Simulation summary

Q: What does PBE give for trigonal Al3As2P [#156]?
A: The volume is 22.6 Å³/atom.

Q: What does PBEsol give for MgZn3Se2Te2 [P3m1]?
A: The density is 5.029 g/cm³, the mean distance to the nearest neighbour is 2.527 Å, the lattice constant a is 4.180 Å, the lattice constant c is 27.65 Å and the mean distance from the Zn site to its 4 nearest neighbours is 2.543 Å.